Computed values

formula	symmetry	system	functional	result
Si$_3$Ge$_2$Sn	I$\bar{4}$m2	As$_{\mathrm{Sn}}$ defect, 20% As substitution	DFT-r2SCAN	length of lattice vector a 4.008 Å; unit-cell parameter c 17.03 Å; average distance from the impurity site to the 4 nearest atoms 2.494 Å; lattice volume change on a per-atom basis -1.348 %
CaAu2In	P63/mmc	Zn substituting for In, 1 in 8	DFT-r2SCAN	length of lattice vector a 4.711 Å; unit-cell parameter c 9.148 Å; average distance from the impurity site to the 6 nearest atoms 2.731 Å; lattice volume change on a per-atom basis -1.032 %